Computed values

orthorhombic B4NP2Sb in Pmm2, #25 was studied in DFT-PBEsol, where its formation energy equals 0.08 eV per atom.